First-principles data

Compound; Case; Theory; Remark; Result
amorphous Ta2O5 with 4.7 OH groups/nm²; "Al atom (in C3H7AlO; bonded to O, and to 3 O of the surface) of the adsorbed product of the step O-H* + O-AlMe(OiPr)* → (O)2Al(OiPr)* + CH4 (earlier: AlMe2(OiPr) monomer binds at O-H and loses Me as CH4), surface coverage 0.79 nm⁻²"; r2SCAN on r2SCAN+rVV10 geometries; "one small patch, and a learned potential made the glass; the surface is metastable, as it has a lower form; the product may have lower forms"; "Bader charge of Al (ground state) 2.48 e; Bader charge of Al (with the core hole, counting its charge) 2.96 e; adsorbate's gain of Bader electrons with the core hole (which overstates the charge transfer) 0.36"
gas-phase reaction MoH2Cp2 + Si(OCH3)(OSiH3)3 → MoH(OSi(OSiH3)3)Cp2 + CH4; "second reactant: a molecular model of a methoxy group; surface modeled: silica"; r2SCAN-D4//ωB97X-D3(BJ); not checked against measurements; reaction enthalpy at 298 K -128.5 kJ/mol
Si; Cr-Sn pair (Cr_i–Sn_Si), charge +1, spin 5/2, about C2v symmetry, nucleus: Cr with 9 Si at 2.48 to 2.78 Å and 1 Sn at 2.84 Å, part of the defect and with the most spin; HSE06 hybrid DFT; not checked against measurements; "quadrupole coupling eQVzz/h of ⁵³Cr 2.01 MHz; field-gradient asymmetry η 0.19"
AlN; Sc-Ca pair (ScAl–CaAl), charge 0, spin 1/2, about C1 symmetry, nucleus: N with 4 Al at 1.86 to 1.90 Å, 2.79 Å from the atom with the most spin; PBEsol on HSE06 geometries; -; "isotropic ¹⁴N hyperfine coupling a 1.77 MHz; axial ¹⁴N hyperfine coupling b (A∥ = a + 2b) 3.39 MHz; quadrupole coupling eQVzz/h of ¹⁴N 0.12 MHz; net spin on the atom (in its Voronoi cell) 0.063 electrons"
ferroelectric LiNbO3; Sr at the Nb position (SrNb); HSE06 hybrid DFT; -; "highest stable charge 3 e; lowest stable charge -3 e"
fluorite CaF2; H-Y pair (H_i–Y_Ca), charge 0, atom: Y with 1 H at 2.21 Å and 8 F at 2.28 to 2.40 Å, part of the defect; HSE06 ΔSCF on r2SCAN geometries; such values missed their lab check, which had only other elements; core-level Y 3d binding-energy shift (relative to Y on Ca's site at charge +1) -1.31 eV
antipolar Hf0.5Zr0.5O2, orthorhombic, SG 61 (Pbca); coherent with the (101) plane of the polar phase at +3% biaxial strain, in its own most stable orientation, one SQS supercell (Hf16Zr16O64); r2SCAN+rVV10; -; "effective coordination number of Hf 6.8; mean bond length of Hf 2.147 Å; effective coordination number of Zr 6.8; mean bond length of Zr 2.158 Å; effective coordination number of O 3.4; mean bond length of O 2.152 Å"
hydroxylated (0001) surface of α-Al2O3 with a bridging OH density of 15.3 nm⁻²; "reaction O-Co(C5H5)* + H2O → O-Co(OH)* + CpH (co-reactant's ligand exchange; following O-H* + CoCp2 → O-Co(C5H5)* + CpH; the grafted Co is bonded to one O and two OH of the surface), 1.37 nm² simulation cell"; transition-state theory on r2SCAN+rVV10; "this method missed its lab check on barriers; a higher saddle may lie on the way; the products lie above the transition state; the reference surface isn't in its lowest form; the reference surface relaxed to a lower form; the surface rearranged as it relaxed"; "log10 of the rate of crossing the barrier in s⁻¹ (from the gas at 1 Torr, per free site, 100 °C) -4.1; log10 of the rate of crossing the barrier in s⁻¹ (from the gas at 1 Torr, per free site, 200 °C) -2.8; log10 of the rate of crossing the barrier in s⁻¹ (from the gas at 1 Torr, per free site, 300 °C) -2.0; log10 of the rate of crossing the barrier in s⁻¹ (from the gas at 1 Torr, per free site, 400 °C) -1.4; log10 of the rate constant of crossing the barrier in s⁻¹ (from the adsorbed state, 100 °C) -2.3; log10 of the rate constant of crossing the barrier in s⁻¹ (from the adsorbed state, 200 °C) 0.8"
H interstitial in amorphous In-Si-O (In:Si = 14:1); averaged over samples, E_F at the CBM, relative to ½H2; HSE06 (relaxed in HSE06); "a learned potential made the glass; not checked against measurements"; "formation energy at the most stable site (charge +1) -1.50 eV; formation energy at the most stable site (charge -1, counting only the hydride at -1) 1.11 eV"
MoI4 on Zn/Mo(110) at an Zn precoverage of 14.3 atoms/nm²; periodic surface cell of 1.12 square nanometres; RPBE//rev-vdW-DF2; the same calculation in rev-vdW-DF2 missed its lab check on clean surfaces; adsorption energy (negative if bound) -0.84 eV
Ga-Zn-O in the amorphous phase (Ga:Zn at. ratio 1:5); "O atom (neighbours Zn at 1.91 Å (which has 4 O), Zn at 1.99 Å (4 O), Zn at 2.02 Å (5 O), Zn at 2.03 Å (4 O); 3.3 Å from the defect) at an O vacancy (charge 0; the missing O was bonded to 2 Ga and 1 Zn; nearest metals Ga at 1.3 Å, Ga at 1.5 Å, Zn at 2.6 Å, Zn at 3.1 Å and Zn at 3.1 Å)"; r2SCAN with a full core hole; "such values missed their lab check; a learned potential made the glass"; "shift of the onset of the O K-edge absorption (relative to the same atom without the defect) -0.08 eV; shift of the centroid of the O K-edge absorption (relative to the same atom without the defect) 0.31 eV"
bare Ta(110) surface; ordered monolayer of the amine C4H11N (R-NH2 → RNH2*, R = butyl), molecular coverage 3.72 nm⁻², 2 per periodic cell; r2SCAN+rVV10 on rev-vdW-DF2 geometries; not checked against measurements; "reaction energy per molecule (from the uncoated surface and the gas, negative if favourable) -1.38 eV; work function of the uncoated surface 5.01 eV"